DFT results

G0W0@r2SCAN predicts that K2Ge(PO4)2 (space group P-3, No. 147) has a calculated band gap by G0W0 of 7.91 eV. r²SCAN gives Ca(N3)2 (space group Fddd, No. 70) a shear modulus of 26 GPa and a Young's modulus of 67 GPa. r2SCAN+rVV10 predicts that Hg3SeS2 (space group Cc) has a density of 7.73 g/cm³, an energy above competing phases of 38 meV/atom, a cohesive energy of 2.05 eV/atom and a states at Fermi level of 0.01 per eV per atom. HSE gives ScSCl (space group Pmmn, No. 59) a calculated least direct gap of 3.10 eV. Measurements on WP (Pnma) find a density of 12.365 g/cm³ (X-ray). r²SCAN predicts that MnP-type WP (space group Pnma, No. 62) has a density of 12.27 g/cm³, a cohesive energy of 6.07 eV/atom and a states at Fermi level of 0.37 per eV per atom. r²SCAN predicts that Ni4Zn3Ge (space group Im-3m, No. 229) has a volume of 12 Å³/atom. r2SCAN+rVV10 gives Ca2YAgAsBr5 (space group P3m1, No. 156) a bulk modulus of 22 GPa. r²SCAN gives TlLa6Hf10Se6S20 (space group C2/m, No. 12) a bulk modulus of 37 GPa. r²SCAN predicts that Mn7Ni2Ga7 (space group Pmm2, No. 25) has a net moment of 0.0 μB/atom. GW (G0W0@r2SCAN) predicts that MgP2 (space group Pna2_1, No. 33) has a calculated band gap of 2.3 eV. r2SCAN+rVV10 predicts that LiVO2(OH)2 (space group P21) has a volume of 9 Å³/atom. r²SCAN predicts that CaThSb2 (space group R-3m, No. 166) has a density of 6.47 g/cm³, an energy above competing phases of -40 meV/atom and a cohesive energy of 4.50 eV/atom.